Computed values

We ran r2SCAN on CdAlBiTe [R3m] and found that its BTE-calculated LTC along the a axis at 300 K using r2SCAN is 7.02 W/(m·K), its b-axis lattice thermal conductivity at 300 K from the Boltzmann transport equation with r2SCAN is 7.02 W/(m·K), its c-axis lattice thermal conductivity at 300 K from the Boltzmann transport equation with r2SCAN is 6.10 W/(m·K), its r2SCAN BTE mean free path Λ50 at 50% thermal conductivity accumulation at 300 K is 100.9 nm, its average lattice thermal conductivity κL at 300 K without isotope scattering (Boltzmann transport equation, r2SCAN) is 6.80 W/(m·K) and its r2SCAN BTE 4ph share of heat-carrying phonon scattering at T = 300 K is 24.0 %.
When namansilite (NaMnSi2O6) is calculated with harmonic phonons in HSE06 (with PBEsol+U's Born charges), the HSE06 mean phonon frequency ⟨ω⟩ is 475 cm^-1, the HSE06 zero-point energy is 88.3 meV per atom, the HSE06-calculated lowest vibrational frequency among modes that double the unit cell (negative for an unstable mode) is 84 cm^-1, the upper limit of the phonon spectrum calculated with HSE06 is 1147 cm^-1, the HSE06-calculated single-axis √⟨u²⟩ of O at T = 0 K is 0.0548 angstrom and the average force constant of oxygen (HSE06) is 332 N/m.
When orthorhombic F7 K1 V1 Zr1 [Pnna] is calculated with r²SCAN+U, the bulk elastic modulus is 41 GPa.
When rhombohedral Ca1 Hg1 O2 [R-3m] is calculated with HSE06, on the structure from r²SCANh, of the electrons alone, at long wavelengths, the index of refraction calculated with HSE06 is 1.913 and the HSE06-calculated refractive-index anisotropy Δn is 0.259.
When La2Si3O9 [P63/m] is calculated with AMSET (on r²SCAN's bands), the electron mobility in the photodiode is 1.3 cm2/V·s and the photodiode hole mobility μh is 1.7 cm2/V·s.
We ran r2SCAN on β-diniobium carbide and found that its e-ph-limited resistivity at 300 K, minimised over current direction is 30.50 μΩ·cm.
When monoclinic In1 Sb1 Se4 [P2/m] (temperature: 900, bands: hse06, doping: 20) is calculated with Boltzmann transport at a constant relaxation time (r²SCAN's bands fitted to HSE06's, with spin-orbit coupling), the Seebeck coefficient at 900 K and an electron concentration of 10²⁰ cm⁻³ in the constant relaxation time approximation is -121 uV/K, the inertial (conductivity) effective mass at 900 K with 10²⁰ electrons/cm³ is 0.49 m0, the Nv*K* for electrons (n = 10²⁰ cm⁻³, T = 900 K) is 1.3, the peak thermoelectric power factor (PF) for electrons at 900 K with a constant relaxation time of 10 fs is 17.9 μW/(cm K²), the n-type PF_max (best axis, 900 K, τ = 10 fs) is 27.9 μW/(cm K²) and the n-type power factor anisotropy at 900 K (best-axis peak over worst-axis value at the same doping) is 2.9.
We ran r²SCAN+rVV10 on orthorhombic Mg1 P2 [Pna2_1] and found that its bulk elastic modulus is 60 GPa.
We ran Meep, on r²SCAN with the gap of HSE06 on monoclinic Ge1 S3 Si1 [P2_1/c] (gap: HSE06, wavelength: 193, period: 100, width: 30, height: 270) and found that its extinction ratio of the wire grid at 193 nm is 54.5 dB and its wire-grid transmittance T at λ = 193 nm is 9 %.
When rhombohedral ordered Hf0.8Ti0.2C [R-3m] is calculated with anisotropic Eliashberg theory in r²SCAN, the anisotropic Migdal–Eliashberg critical temperature Tc calculated with r²SCAN is 0.0 K.
When tetragonal Ag2 Cu1 Sb1 Te4 [I-42m] (element: Te) is calculated with r²SCAN+rVV10, harmonic, the one-dimensional root-mean-square displacement of tellurium at 298 K from r2SCAN is 0.145 angstrom.
We ran r²SCANh on tetragonal Ag2 Ge1 Hg1 Se4 [I-4] and found that its V/N is 26.5 Å³/atom.
We ran r²SCAN+rVV10 on orthorhombic Pr3 Sb2 Te1 [Immm] and found that its E_form is -1.58 eV/atom.
When chalcopyrite copper gallium sulfide is calculated with DD-r²SCANH with spin-orbit coupling, the calculated bandgap energy is 2.29 eV. Experiment gives it a band gap of 2.38 eV (chalcopyrite, 298 K).
We ran Boltzmann equation in r²SCAN+U on monoclinic chromium vanadate [C2/m] and found that its relative contribution of phonon coherences to the lattice thermal conductivity at 300 K (BTE, r2SCAN+U) is 3.37 % and its mode-averaged phonon linewidth normalized by frequency at 300 K in r2SCAN with a Hubbard U correction is 1.6 %.
We ran r2SCAN on a Nb2CAs MAX phase(10-12) slab and found that its E_surf is 1.97 J m-2.